Calculated properties

Crystal  Theory  Remark  Result
one O atom on free-standing pristine monolayer 1H-WSe2  r2SCAN+rVV10  a lower site may be missing; a trap on the path costs more to leave; the highest hop lies on one face, not in the crossing  zero-point correction to the translocation barrier relative to the initial adsorption site -0.02 eV
one S atom on free-standing monolayer 1H-WS2 with one S vacancy in the upper face  r2SCAN+rVV10  bonds of the sheet break open; the guest pulls one of the sheet's atoms from its place; the atom probably desorbs more easily than it passes; changing places with one of the sheet's atoms may be far easier  zero-point correction to the barrier to pass through the sheet from where it lands (from above) 0.00 eV